First-principles data

Within r2SCAN meta-GGA, Y₆HfS₈ (space group #225) is found to have a Re εr at 633 nm wavelength of -3.2 and an imaginary part of the relative permittivity at 633 nm of 2.1.

Cs₃RbK₂F₆ (space group #12) was studied in HSE06 hybrid DFT, where its computed energy gap equals 7.59 eV.

Within r2SCAN meta-GGA, RbHgRhF₆ (space group #149) is found to have a me* of 1.10 m_e.

Within HSE06 hybrid DFT, KHgMn₂Cl₈ (space group #2) is found to have a size of the largest magnetic moment inside any manganese atomic sphere of 4.15 μB.

SrRhAsF (space group #129) was studied in r2SCAN meta-GGA, where its average volume per atom equals 18.4 Å^3/atom.

Within r2SCAN+U, Cr₃(PO₄)₂ (space group #2) is found to have a largest local spin moment inside an integration sphere of 3.10 μB.

Within r2SCAN meta-GGA, MoCrFe (space group #166) is found to have a magnetic moment at the Fe site of 2.33 μB.

Eu₃FeO₆ (space group #36) was studied in HSE06 hybrid DFT, where its size of the largest magnetic moment inside any europium atomic sphere equals 5.90 μB, its size of the largest magnetic moment inside any iron atomic sphere equals 3.76 μB and its size of the largest magnetic moment inside any oxygen atomic sphere equals 0.21 μB.

Within r2SCAN meta-GGA, TlPu(AsO₄)₂ (space group #12) is found to have an electron DOS effective mass of 22 m_e, a conduction band effective density of states Nc at 300 K of 2.7e+21 cm⁻³, an energy offset of the next same-spin conduction band of 0.19 eV, an energy separation to the opposite-spin conduction band minimum of 0.53 eV, a hole effective mass mp* of 3.5 m_e and a m*_DOS,h of 4.2 m_e.

Ti₂Nb₃B₆ (space group #65) was studied in r2SCAN meta-GGA, where its average imaginary part of the interband relative permittivity (800–2500 nm) equals 38.

Within r2SCAN+rVV10, C₂₂H₂₄Cd₂N₁₀O₁₂S₂ (space group #2) is found to have an effective mass of holes at 3° to the bc-plane normal of 18 m_e.

Within r2SCAN meta-GGA, CaMn2Ga9 (space group P6/mmm) is found to have a Drude plasma frequency of 2.85 eV, a root mean square (RMS) electron velocity on the Fermi surface of 3.97 ×10⁵ m/s, a product of resistivity and mean free path of 25.2 ×10⁻¹⁶ Ω m², a minimum plasma frequency of 2.29 eV, a highest plasma frequency ωp in any direction of 3.72 eV and a ρλ along the most favorable axis of 16.1 ×10⁻¹⁶ Ω m².